Relaxed structures from a DFT study of the etch step CH2F2(g) → CH2F (on 1 S) + F (on 1 Zn) (CH2F2 breaking its C-F bond) on bare zinc-blende ZnS(110)

They can include metastable forms and reference structures, such as a clean host or a free molecule. Learned potentials proposed many of the starting structures, and made any amorphous part.

A slab (CF2H2S30Zn30), relaxed in r2SCAN+rVV10 with the first 24 atoms held:
65
Lattice="11.3905 0 0 0 10.7391 0 0 0 25" pbc="T T F"
S 1.898 3.935 6
S 5.695 3.935 6.001
S 9.492 3.935 6
S 1.898 9.304 6
S 5.695 9.304 6.001
S 9.492 9.304 6
Zn 0 5.002 6.551
Zn 3.797 5.002 6.551
Zn 7.594 5.002 6.551
Zn 0 10.372 6.551
Zn 3.797 10.372 6.551
Zn 7.594 10.372 6.551
S 0 1.351 8.039
S 3.797 1.351 8.039
S 7.594 1.351 8.039
Zn 1.899 2.705 7.959
Zn 5.695 2.704 7.959
Zn 9.492 2.705 7.959
S 0 6.721 8.039
S 3.797 6.72 8.039
S 7.594 6.72 8.039
Zn 1.899 8.074 7.959
Zn 5.695 8.073 7.959
Zn 9.492 8.074 7.959
Zn -0.001 0.003 9.937
Zn 3.796 0.002 9.943
Zn 7.593 0.004 9.936
S 1.898 3.999 9.933
S 5.697 3.996 9.938
S 9.493 3.997 9.936
Zn -0.001 5.363 9.927
Zn 3.799 5.359 9.922
Zn 7.595 5.362 9.929
S 1.897 9.379 9.926
S 5.696 9.38 9.925
S 9.49 9.379 9.931
S 0.002 1.348 11.841
S 3.794 1.336 11.846
S 7.59 1.35 11.837
S -0.001 6.73 11.808
S 3.801 6.734 11.795
S 7.596 6.721 11.816
Zn 1.905 2.694 11.902
Zn 5.683 2.693 11.913
Zn 9.492 2.697 11.911
Zn 1.903 8.085 11.896
Zn 5.699 8.083 11.891
Zn 9.492 8.079 11.902
Zn 3.801 5.031 13.278
Zn 7.59 5.01 13.305
Zn 11.369 5.022 13.294
Zn 0.017 10.365 13.331
Zn 7.593 10.359 13.315
Zn 3.802 10.417 13.428
S 1.895 3.977 13.836
S 9.487 3.942 13.866
S 5.683 3.952 13.865
S 1.903 9.276 13.862
S 5.707 9.277 13.855
S 9.498 9.302 13.865
F 4.09 0.988 15.357
H 3.297 2.753 15.887
F 1.992 1.244 16.002
C 3.244 1.709 16.191
H 3.559 1.507 17.215

A slab (CF2H2S30Zn30), relaxed in r2SCAN+rVV10 with the first 24 atoms held:
65
Lattice="11.3905 0 0 0 10.7391 0 0 0 25" pbc="T T F"
S 1.898 3.935 6
S 5.695 3.935 6.001
S 9.492 3.935 6
S 1.898 9.304 6
S 5.695 9.304 6.001
S 9.492 9.304 6
Zn 0 5.002 6.551
Zn 3.797 5.002 6.551
Zn 7.594 5.002 6.551
Zn 0 10.372 6.551
Zn 3.797 10.372 6.551
Zn 7.594 10.372 6.551
S 0 1.351 8.039
S 3.797 1.351 8.039
S 7.594 1.351 8.039
Zn 1.899 2.705 7.959
Zn 5.695 2.704 7.959
Zn 9.492 2.705 7.959
S 0 6.721 8.039
S 3.797 6.72 8.039
S 7.594 6.72 8.039
Zn 1.899 8.074 7.959
Zn 5.695 8.073 7.959
Zn 9.492 8.074 7.959
S 1.898 4.003 9.932
S 5.696 4.005 9.931
S 9.492 4.003 9.933
Zn 0.001 5.367 9.931
Zn 3.796 5.367 9.932
Zn 7.594 5.368 9.932
S 1.897 9.371 9.931
S 5.695 9.372 9.932
S 9.492 9.374 9.932
Zn 0.002 10.737 9.933
Zn 3.795 10.733 9.933
Zn 7.593 10.736 9.931
S 0.002 1.349 11.829
S 3.794 1.347 11.814
S 7.593 1.352 11.825
S 0.004 6.721 11.822
S 3.798 6.719 11.827
S 7.591 6.727 11.823
Zn 1.903 2.701 11.906
Zn 5.685 2.697 11.896
Zn 9.495 2.701 11.903
Zn 1.905 8.08 11.908
Zn 5.688 8.081 11.908
Zn 9.497 8.071 11.901
Zn 0.001 5.004 13.307
Zn 3.786 5.001 13.31
Zn 7.6 5.007 13.301
Zn 0.011 10.367 13.316
Zn 7.603 10.36 13.295
Zn 3.788 10.451 13.408
S 1.893 3.932 13.866
S 5.697 3.942 13.854
S 9.491 3.936 13.861
S 1.902 9.296 13.864
S 5.698 9.314 13.862
S 9.498 9.301 13.861
F 3.792 1.173 15.19
H 5.581 1.779 15.869
C 4.733 1.191 16.221
H 4.961 0.155 16.472
F 4.152 1.804 17.267
